shorted FeCAP made of (001)-oriented Pca21 Hf0.5Zr0.5O2 and W(110) electrodes, film of 8 cation layers, cation-ordered alloy, lattice-matched bcc W, sharp interfaces and one domain, cubic fluorite as the P = 0 reference, first metal plane of the top electrode made of Nb, P down, away from the top interface by r²SCAN+rVV10 (remark: not checked against measurements) => zero-field Pz of the mid-film structure (cubic fluorite reference) 62.3 μC/cm², dielectric displacement at the film centre 64.6 μC/cm², εzz at the film center (relative to bulk at the same in-plane lattice) -0.4 %, mean out-of-plane polar shift between the cation and anion sublattices in the bulk 0.29 Å
CoSi2, [11-2]-oriented open step edge on the (111) face, fluorite type, unreconstructed, terraces terminated by a complete Si-Co-Si triple layer, single-layer step, from the vicinal (597) surface with 13.2 Å terraces, second-lowest-energy edge termination in PBEsol at mid-range chemical potentials, least-coordinated atom Si with 5 neighbours, stoichiometric, averaged over Si atoms with 7 neighbours within 2.76 Å by DFT (PBEsol) => atomic shift from the bulk-truncated position perpendicular to the vicinal plane (positive toward the vacuum) -0.03 Å, average relative bond-length change Δd/d_bulk -1.1 %